First-principles data

According to r²SCAN, the (100) surface of Ni₂Cu₅ [C2/m] (12.4 Å slab) has a mean distance to the nearest neighbour of 2.459 Å, a distance between the film's outermost nuclei of 11.64 Å and a shortest distance between two atoms of 2.392 Å.
According to DFT-LDA, the (112̄0) surface of InAlN₂ [P3m1] (8.2 Å slab) has a mean distance to the nearest neighbour of 1.905 Å, a distance between the film's outermost nuclei of 6.925 Å and a shortest distance between two atoms of 1.797 Å.